DFT results

CO2 adsorbed on the (110) facet of Al3Ti with Al as the terminating layer / detailed balance with unit sticking on rev-vdW-DF2 (remark: this method missed its lab check on binding energies) / log10 of the desorption rate constant in s⁻¹ at 200 °C 7.6 / log10 of the desorption rate constant in s⁻¹ at 300 °C 9.1 / log10 of the desorption rate constant in s⁻¹ at 400 °C 10.1
CH3NH2 on Al/Sc-terminated Al3Sc(111) / detailed balance with unit sticking on r2SCAN+rVV10//rev-vdW-DF2 (remark: the same calculation in rev-vdW-DF2 missed its lab check on binding energies) / log10 of the desorption rate constant in s⁻¹ at 200 °C 3.9 / log10 of the desorption rate constant in s⁻¹ at 300 °C 6.0 / log10 of the desorption rate constant in s⁻¹ at 400 °C 7.4